Calculated properties

We ran PBEsol + Boltzmann transport with a constant mean free path on antifluorite dirhodium phosphide (crystal structure from r2SCAN) (remark: not checked against measurements) and found that its relative resistivity change in a transverse magnetic field (orbital effect, averaged over three axes, B times mean free path of 100 T nm) is 0.28 %, its relative resistivity change in a transverse magnetic field (orbital effect, averaged over three axes, B times mean free path of 1000 T nm) is 13 %, its three-axis-averaged longitudinal orbital magnetoresistance at Bλ = 100 T·nm is 0.074 % and its three-axis-averaged longitudinal orbital magnetoresistance at Bλ = 1000 T·nm is 2.0 %.
When CaCu5-type SrCu<sub>5</sub> [P6/mmm, #191] (crystal structure from r2SCAN) is calculated with PBEsol + Boltzmann transport with a constant mean free path (remark: not checked against measurements), the relative resistivity change in a transverse magnetic field (orbital effect, averaged over three axes, B times mean free path of 100 T nm) is 2.7 %, the relative resistivity change in a transverse magnetic field (orbital effect, averaged over three axes, B times mean free path of 1000 T nm) is 55 %, the three-axis-averaged longitudinal orbital magnetoresistance at Bλ = 100 T·nm is 1.3 % and the three-axis-averaged longitudinal orbital magnetoresistance at Bλ = 1000 T·nm is 22 %.
We ran HSE06 + Boltzmann transport with a constant mean free path on ZrPtGa [P-62m, #189] (crystal structure from r2SCAN) (remark: not checked against measurements) and found that its relative resistivity change in a transverse magnetic field (orbital effect, averaged over three axes, B times mean free path of 100 T nm) is 1.2 %, its relative resistivity change in a transverse magnetic field (orbital effect, averaged over three axes, B times mean free path of 1000 T nm) is 49 %, its three-axis-averaged longitudinal orbital magnetoresistance at Bλ = 100 T·nm is 0.92 % and its three-axis-averaged longitudinal orbital magnetoresistance at Bλ = 1000 T·nm is 28 %.
We ran r2SCAN + spin-orbit coupling + Boltzmann transport with a constant mean free path on Ti3Rh5 [Pbam] (r2SCAN structure, axes c < a < b) (remark: not checked against measurements) and found that its relative resistivity change in a transverse magnetic field (orbital effect, averaged over three axes, B times mean free path of 100 T nm) is 2.4 %, its relative resistivity change in a transverse magnetic field (orbital effect, averaged over three axes, B times mean free path of 1000 T nm) is 50 %, its three-axis-averaged longitudinal orbital magnetoresistance at Bλ = 100 T·nm is 0.73 % and its three-axis-averaged longitudinal orbital magnetoresistance at Bλ = 1000 T·nm is 13 %.
We ran HSE06 + Boltzmann transport with a constant mean free path on NiAs-type IrSn (crystal structure from r2SCAN) (remark: not checked against measurements) and found that its relative resistivity change in a transverse magnetic field (orbital effect, averaged over three axes, B times mean free path of 100 T nm) is 0.95 %, its relative resistivity change in a transverse magnetic field (orbital effect, averaged over three axes, B times mean free path of 1000 T nm) is 25 %, its three-axis-averaged longitudinal orbital magnetoresistance at Bλ = 100 T·nm is 0.48 % and its three-axis-averaged longitudinal orbital magnetoresistance at Bλ = 1000 T·nm is 11 %.
When AuGa2 [Fm-3m] (r2SCAN structure) is calculated with r2SCAN + spin-orbit coupling + Boltzmann transport with a constant mean free path (remark: not checked against measurements), the relative resistivity change in a transverse magnetic field (orbital effect, averaged over three axes, B times mean free path of 100 T nm) is 0.85 %, the relative resistivity change in a transverse magnetic field (orbital effect, averaged over three axes, B times mean free path of 1000 T nm) is 23 %, the three-axis-averaged longitudinal orbital magnetoresistance at Bλ = 100 T·nm is 0.51 % and the three-axis-averaged longitudinal orbital magnetoresistance at Bλ = 1000 T·nm is 17 %.
We ran PBEsol + Boltzmann transport with a constant mean free path on RhSi [Pnma] (r2SCAN structure, axes b < a < c) (remark: not checked against measurements) and found that its relative resistivity change in a transverse magnetic field (orbital effect, averaged over three axes, B times mean free path of 100 T nm) is 2.6 %, its relative resistivity change in a transverse magnetic field (orbital effect, averaged over three axes, B times mean free path of 1000 T nm) is 70 %, its three-axis-averaged longitudinal orbital magnetoresistance at Bλ = 100 T·nm is 1.2 % and its three-axis-averaged longitudinal orbital magnetoresistance at Bλ = 1000 T·nm is 28 %.
When Y2Ni12As7 [P-6] (r2SCAN structure) is calculated with LAK + Boltzmann transport with a constant mean free path (remark: not checked against measurements), the relative resistivity change in a transverse magnetic field (orbital effect, averaged over three axes, B times mean free path of 100 T nm) is 2.0 %, the relative resistivity change in a transverse magnetic field (orbital effect, averaged over three axes, B times mean free path of 1000 T nm) is 73 %, the three-axis-averaged longitudinal orbital magnetoresistance at Bλ = 100 T·nm is 0.94 % and the three-axis-averaged longitudinal orbital magnetoresistance at Bλ = 1000 T·nm is 20 %.
We ran LAK + Boltzmann transport with a constant mean free path on Ni3Sn [Pmmn] (r2SCAN structure, axes a < c < b) (remark: not checked against measurements) and found that its relative resistivity change in a transverse magnetic field (orbital effect, averaged over three axes, B times mean free path of 100 T nm) is 1.2 %, its relative resistivity change in a transverse magnetic field (orbital effect, averaged over three axes, B times mean free path of 1000 T nm) is 29 %, its three-axis-averaged longitudinal orbital magnetoresistance at Bλ = 100 T·nm is 0.86 % and its three-axis-averaged longitudinal orbital magnetoresistance at Bλ = 1000 T·nm is 18 %.
We ran r2SCAN + spin-orbit coupling + Boltzmann transport with a constant mean free path on half-Heusler MgNiBi (crystal structure from r2SCAN) (remark: not checked against measurements) and found that its relative resistivity change in a transverse magnetic field (orbital effect, averaged over three axes, B times mean free path of 100 T nm) is 0.45 %, its relative resistivity change in a transverse magnetic field (orbital effect, averaged over three axes, B times mean free path of 1000 T nm) is 17 %, its three-axis-averaged longitudinal orbital magnetoresistance at Bλ = 100 T·nm is 0.33 % and its three-axis-averaged longitudinal orbital magnetoresistance at Bλ = 1000 T·nm is 8.8 %.
We ran PBEsol + Boltzmann transport with a constant mean free path on SrRh<sub>2</sub>Ge<sub>2</sub> [I4/mmm, #139] (crystal structure from r2SCAN) (remark: not checked against measurements) and found that its relative resistivity change in a transverse magnetic field (orbital effect, averaged over three axes, B times mean free path of 100 T nm) is 0.68 %, its relative resistivity change in a transverse magnetic field (orbital effect, averaged over three axes, B times mean free path of 1000 T nm) is 19 %, its three-axis-averaged longitudinal orbital magnetoresistance at Bλ = 100 T·nm is 0.14 % and its three-axis-averaged longitudinal orbital magnetoresistance at Bλ = 1000 T·nm is 4.0 %.
We ran HSE06 + Boltzmann transport with a constant mean free path on LaIr<sub>3</sub>Ge<sub>2</sub> [P6/mmm, #191] (crystal structure from r2SCAN) (remark: not checked against measurements) and found that its relative resistivity change in a transverse magnetic field (orbital effect, averaged over three axes, B times mean free path of 100 T nm) is 1.8 %, its relative resistivity change in a transverse magnetic field (orbital effect, averaged over three axes, B times mean free path of 1000 T nm) is 30 %, its three-axis-averaged longitudinal orbital magnetoresistance at Bλ = 100 T·nm is 0.56 % and its three-axis-averaged longitudinal orbital magnetoresistance at Bλ = 1000 T·nm is 11 %.